Calculated properties

r2SCAN+rVV10 gives a neutral N atom on C's site in C(110):H diamond (1.07 nm² cell) (remark: a carrier lies partly on the slab's underside; its electronic state is in doubt; the deep dopant isn't neutral, so it depends on that reference) an average bond length between N in the outermost atomic layer and its host neighbors of 1.52 Å, a mean N–host bond length with N one atomic layer below the topmost layer of 1.54 Å, an average N–host bond length for N in the third atomic layer of 1.56 Å, a fourth-layer mean N–host bond length of 1.56 Å and a mean N-host bond length, fifth atomic layer of 1.56 Å.